First-principles data

the transition state of the gas-phase ligand exchange MoCp2Cl2 + AlH3 → MoHCpCl2 + AlH2Cp (triplet pathway, step 2 of 2) was studied in ωB97X-D3(BJ), where its Mo–C distance (bond broken in the reaction) equals 2.77 Å, its Mayer bond order of the Mo–C bond broken in the reaction equals 0.38, its Al–H distance (bond broken in the reaction) equals 1.80 Å, its Mayer bond order of the Al–H bond broken in the reaction equals 0.32, its molybdenum–hydrogen distance for the bond that the reaction forms equals 1.74 Å and its Mayer bond order (MBO) of the Mo–H bond created during the reaction equals 0.59.